DFT results

Ca1 Si2 [No. 166], 0.2 at.% excess Ca / r2SCAN + transition-state theory with r2SCAN vibrations (remark: this method missed its lab check on diffusion in compounds; a lower path may exist) / pre-exponential factor of the net-transport (non-tracer) diffusion coefficient of whole formula units in the basal plane: 0.0002 cm²/s / basal-plane activation volume for net diffusive transport of whole formula units (not tracer diffusion): -0.08 atomic volumes